Computed values

Crystal	Space group	System	Functional	Remark	Result
gaseous Si2H6⁺	-	doublet, cation of: disilane	ωB97X-D3(BJ)	-	Si–H distance (center to ligand) 1.473 Å; interatomic distance d(Si-Si) 2.682 Å; H-Si-H angle (at the central atom) 118 degrees; H-Si-Si angle (at the central atom) 98 degrees
CH₃C(C)CH₃* → CH₃C(C)CH₂* + H* on Ru(101̄5)	-	-	harmonic transition-state theory on rev-vdW-DF2	this method missed its lab check on barriers	lg(k_fwd/s⁻¹) at 200 °C 13.0; lg(k_fwd/s⁻¹) at 300 °C 12.9; lg(k_fwd/s⁻¹) at 400 °C 12.9; log₁₀(k_−1/s⁻¹), reverse step, per site with θ = 1 for each reacting adsorbate, T = 300 °C 6.5
amorphous indium gallium zinc oxide with an atomic ratio of In:Ga:Zn = 1:3:2	-	In atom (bonded to 5 O and 1 H; to 6 O without the defect; 2.00 Å from the defect) at an O vacancy holding two H (charge +2; as one H on metal and a hydroxyl; the missing O was bonded to 2 In and 1 Ga; nearest metals Ga at 1.9 Å, In at 2.1 Å, In at 2.2 Å, Ga at 3.2 Å and Ga at 3.2 Å)	HSE06 on r2SCAN geometries	such values missed their lab check, which had only other elements; a learned potential made the glass; the sign means little, as η is near 1	nuclear quadrupole interaction constant C_Q(¹¹⁵In) -186 MHz
SiH₂ on H-terminated Si₀.₅Ge₀.₅(100)-(2×1), with one H per dimer atom	-	coverage 0.82 per nm², reacted: its Si on 1 Ge and 1 Si, inserted into a surface bond, and in the surface 1 Ge-Si bond opened	HSE06-D3//r2SCAN+rVV10	not checked against measurements; one random arrangement of the alloy	ΔE_ads, reactive, from the gas phase (exothermic < 0) -3.32 eV
β-Si3N4(0001) with 6.0 NH2 and 6.0 NH per nm²	-	band of the antisymmetric N-C stretch of CH3 bonded to N (mixed with the skeletal bend at Si bonded to two C and two N; rock of CH3 bonded to N; one mode per cell) at the reacting site after the step N-H* + SiMe3(NMe2) → N-SiMe2(NMe2)* + CH4, 1.5 nm² cell	PBEsol	such values missed their lab check in r2SCAN+rVV10; the product may have lower forms	ω_harm 1192 1/cm
bond-breaking step that turns adsorbed Ti(NH₃)F₄ into adsorbed Ti(NH₃)F₃ plus fluorine adatom on N/Ti-terminated TiN(100)	-	-	harmonic transition-state theory on optB88-vdW//rev-vdW-DF2	the same calculation in rev-vdW-DF2 missed its lab check on barriers; a lower minimum than the products' lies just after the saddle	log₁₀(k_−1/s⁻¹), reverse step, per site with θ = 1 for each reacting adsorbate, T = 300 °C 8.1
interstitial H near the interface of nitrided SiO2 on 4H-SiC(11-20)	-	1.5 Å into the 4H-SiC from interface 2, bonded to 1 N at charge +1, bonded to 2 Si at charge -1	TASK	one site in one model; its depth differs with its charge; the same calculation in HSE06 missed its lab check	effective correlation energy U_eff at charge state 0 0.04 eV
reaction step from Al(CH₃)₂* and WO₂Cl₂* to Al(CH₃)₂Cl* and WO₂Cl* on the W(110) facet	-	-	optB88-vdW//rev-vdW-DF2	this method puts whole depositions too far uphill; a pose with a barely broken bond is lower	reaction energy at infinite separation of the adsorbed species -0.35 eV
(101)-oriented alpha-cristobalite SiO₂ with 4.9 Q3 Si-OH surface sites per nm²	-	band of the antisymmetric C-H stretch of CH3 bonded to N (the 2nd highest in wavenumber of 3 such; one mode per cell) at the reacting site after the step O-H* + Mo(NtBu)2(NMe2)2 → O-Mo(NtBu)2(NMe2)* + HNMe2, computational cell 1.6 nm² in area	rev-vdW-DF2	not checked against measurements; the product may have lower forms	integrated IR absorption intensity per cell, polarised along the surface normal 1.3 km/mol
4H-SiC	-	substitutional Sr impurity at the Si site, Wyckoff 2a site with 4 C neighbours, mean distance 1.88 Å, chemical potentials set to the elemental phases	HSE06	not checked against measurements	E_f(q = -2, EF = E_VBM) 10.84 eV
a-InZnO (In:Zn = 2:1)	-	In atom (bonded to 5 O; 2.02 Å from the defect) at an O vacancy (charge +2; the missing O was bonded to 4 In; nearest metals In at 2.0 Å, In at 2.1 Å, In at 2.3 Å, In at 2.6 Å and In at 3.4 Å)	HSE06 on r2SCAN geometries	such values missed their lab check, which had only other elements; a learned potential made the glass	nuclear quadrupole interaction constant C_Q(¹¹⁵In) 258 MHz
In₂Ir	Fddd	structure optimized with r2SCAN, axes chosen so that c > b > a	r2SCAN	-	ballistic conductance per unit area across the (001) plane 0.487 ×10¹⁵ S/m²; ballistic conductance per unit area across the (100) plane 0.595 ×10¹⁵ S/m²; ballistic conductance per unit area across the (010) plane 0.492 ×10¹⁵ S/m²; ballistic conductance per unit area across the (110) plane 0.560 ×10¹⁵ S/m²; ballistic conductance per unit area across the (101) plane 0.587 ×10¹⁵ S/m²; ballistic conductance per unit area across the (011) plane 0.493 ×10¹⁵ S/m²
rs-Al₀.₈₃Sc₀.₁₇N with 8.33 cation% Gd	-	zero stress, one Al₃₆Sc₈Gd₄N₄₈ special quasirandom structure (SQS)	r2SCAN+rVV10	-	effective CN of N 5.5; average length of bonds to N 2.087 Å
gas-phase reaction Mo(OH)6 → Mo(OH)5 + OH	-	-	a collision-limit estimate on ωB97M(2)//PBE0-D3(BJ)	not checked against measurements	log10 of an upper bound on the high-pressure rate constant in s⁻¹ at 200 °C -5.4; log10 of an upper bound on the high-pressure rate constant in s⁻¹ at 300 °C -1.1; log10 of an upper bound on the high-pressure rate constant in s⁻¹ at 400 °C 1.9
wurtzite GaN with Be on 16.7% of the cation sites and Ti on 16.7% of the cation sites	-	stress-free, one quasi-random Ga32Be8Ti8N48 cell, single domain	LDA	the same calculation in r2SCAN+rVV10 missed its lab check	piezoelectric strain constant d33 6.3 pm/V; piezoelectric strain constant d31 -2.4 pm/V; piezoelectric strain constant d15 -2.1 pm/V; effective piezoelectric coefficient d33,f of a clamped film along c 4.46 pm/V
bare Mo(110) surface	-	ordered monolayer of the alkyne C8H6 (R-C≡CH → RCC* + ½ H2, R = phenyl)	rev-vdW-DF2	not checked against measurements; a small difference, which magnifies errors	reaction energy per additional molecule as coverage goes from 3.58 to 4.09 nm⁻² (negative if favourable) -3.3 eV; reaction energy per additional molecule as coverage goes from 4.09 to 4.77 nm⁻² (negative if favourable) -3.3 eV
gas-phase reaction AlMe2(iPr) → AlHMe2 + propene	-	-	PBE0-D3(BJ)	not checked against measurements	ΔrH(298 K) 110.7 kJ mol⁻¹; reaction entropy at 298 K and 1 bar 151 J/(mol K)
bare Co(0001) surface	-	ordered monolayer of the alkyne C14H26 (R-C≡CH → RCC* + ½ H2, R = dodecyl), molecules packed at 3.81 per nm², 1 to a cell	rev-vdW-DF2	not checked against measurements; uncertain by about 0.2 μB	spin moment of the ferromagnetic slab after coating minus that before -1.6 μB per molecule
CC(O)C(O)O* dissociation into CCO* and CO₂* on Cu(111)	-	-	rev-vdW-DF2	-	TS bond distance of the cleaving C–C bond 1.80 Å; abs(ν_imag) at the TS, rigid slab 389 1/cm; net Bader charge of the adsorbate at the transition state -1.22 e; ZPE(TS) − ZPE(reactant state) -0.04 eV
uncovered (111) face of CoSi₂ with a terminal silicon–cobalt–silicon trilayer	-	surface Co atom (bonded to 7 Si, and to S of the adsorbate; 0.3 Å below the adsorbate-free surface's top heavy atom) beside intact adsorbed H2S, coverage 0.91 × 10¹⁴ cm⁻²	PBEsol ΔSCF on r2SCAN+rVV10 geometries	its lab check passed, but had no case like this; its calibration, in a metal, may not carry over; at best metastable, as a reacted form is lower	Co 2p3/2 binding energy (referenced to the Fermi level, calibrated to one measured line) 778.45 eV
polar o-HfO₂ with 6.25% of the cations replaced by Nd and 1.56% of the O sites left vacant as compensation	-	(111) film, in-plane biaxial strain 0%, a single quasi-random Hf₃₀Nd₂O₆₃ configuration	LDA	not checked against measurements	lattice parameter a 5.201 Å; lattice parameter b 5.002 Å; c-axis lattice parameter 5.041 Å
clean α-Al₂O₃(0001) surface	-	etch step *AlF + HF(g) → *AlF-F + H (on 1 O) (HF splitting its H-F bond; once the site has reacted with 1 HF), periodic surface cell, 1.37 nm² in area	HSE06-D3(BJ)//r2SCAN+rVV10	not checked against measurements; a barrierless path may exist	activation barrier relative to the adsorbed state 0.57 eV; energy of the transition state relative to the isolated reactants -0.07 eV; energy barrier for the back reaction 0.27 eV
Pca2_1 Hf₀.₅Zr₀.₅O₂ (001) slab in vacuum (6 cation layers)	-	slab with 2 NH₃ taken up per side in a 26 Å² cell, c as the polar axis, Hf planes alternating with Zr planes, positive/negative faces defined as cut	r2SCAN on r2SCAN+rVV10 geometries	not checked against measurements; the film left that phase as it relaxed, and what it became depends on the search; rough, as the bare film leaves this phase	adsorption energy per NH₃ relative to the bare film (negative if favorable) -0.791 eV
coherent rutile TiO₂/GeO₂ multilayer with periodic (001) stacking	-	alternating 2 and 1 cation layers, zero stress, space group P21/c, ideal rutile axes with a ≤ b	PBEsol on r2SCAN+rVV10 geometries	not checked against measurements	mean Ti Born charge Z* parallel to a 5.92 e; average Born dynamical charge of Ti along b 5.94 e; ⟨Z*cc⟩ of Ti 7.08 e; mean Ge Born charge Z* parallel to a 4.76 e; average Born dynamical charge of Ge along b 4.77 e; ⟨Z*cc⟩ of Ge 5.13 e
the gas-phase oxidative addition PtCl2(CO)2 + SiH2Cl2 → Pt(SiH2Cl)Cl3(CO)2	-	-	CCSD(T)//ωB97X-D3(BJ)	the same calculation in ωB97M-V missed its lab check on activation energies; part of the path wasn't followed, so the barrier may be higher; its basis overbinds saddles with such heavy atoms, so the barrier is probably too low	enthalpy barrier at 298 K with respect to the free reactants on the singlet potential energy surface 189.8 kJ mol⁻¹
baddeleyite-type HfO₂	-	Sn-vacancy pair (Sn_Hf–Va_O), charge -1, spin 1/2, on the O site with 3 Hf at a mean 2.08 Å, about C1 symmetry, nucleus: O with 2 Hf at 2.00 to 2.09 Å and 1 Sn at 2.12 Å, 2.12 Å from the atom with the most spin	r2SCAN on HSE06 geometries	in a test radical the isotropic part was over 25% off the all-electron value	¹⁷O A_iso -36.6 MHz; oxygen-17 anisotropic hyperfine constant b, defined by A∥ = a + 2b -5.11 MHz
gas-phase reaction GeH3(hmds) → GeH2 + SiMe3(NHSiMe3)	-	hmds: bis(trimethylsilyl)amido	r2SCAN-D4//PBE0-D3(BJ)	not checked against measurements	enthalpy of activation, ΔH‡, at T = 298 K for one step 207.0 kJ mol⁻¹
aqueous conversion of [Hf(C6H5O7)(OH)(H2O)3] (distorted capped trigonal prismatic, singlet, ligand bound by 1 alcohol O and 2 carboxyl O, protonated at carboxyl O) to [Hf(C6H6O7)(OH)2(H2O)2] (pentagonal bipyramidal, singlet, ligand bound by 1 alcohol OH and 2 carboxyl O, protonated at carboxyl O and coordinated alcohol O)	-	balanced by liquid water; ligand, in any protonation state: citrate	PBE0-D3(BJ)/SMD//B3LYP-D4 with no outer waters	not checked against measurements	standard Gibbs energy change (ΔG°, 25 °C) 11.9 kJ mol⁻¹
Si–Si bond scission in SiH₃-SiH₃ (Si cluster model) by aqueous HF₂⁻	-	with 3 extra explicit water molecules and 1 M etchant, via an associative route	PBE0-D3(BJ)/SMD//B3LYP-D4	this method missed its lab check	Gibbs free energy barrier at 25 °C (largest rise from the reactants or any preceding minimum) 100.3 kJ mol⁻¹; decadic logarithm of the Eyring–Polanyi rate per bond in s⁻¹ at 25 °C with etchant at 1 mol dm⁻³ -4.8
Al₂Ru₂LaB	P4/mmm	DFT-r2SCAN optimised crystal structure	LAK + Boltzmann transport with a constant mean free path	the same calculation in r2SCAN missed its lab check	apparent carrier conc. n_Hall at 295 K (from magnitude of avg. RH) 1.02 ×10²² cm⁻³; Hall mobility per nanometre of carrier mean free path (T = 295 K) 2.54 cm²/(V s)
amorphous In₂O₃	-	O atom (bonded to 4 In; 2.70 Å from the defect) at interstitial H (charge +1; as a hydroxyl; nearest metals In at 2.7 Å, In at 2.7 Å, In at 2.8 Å, In at 3.1 Å and In at 3.3 Å)	r2SCAN	such values missed their lab check; a learned potential made the glass; includes a lasting rearrangement of the glass	NQCC C_Q for ¹⁷O 2.04 MHz; asymmetry parameter of the nuclear quadrupole interaction 0.81
gaseous Zr(OH)2	-	name: dihydroxozirconium	r2SCAN-D4//ωB97X-D3(BJ)	not checked against measurements	anion VDE 0.44 eV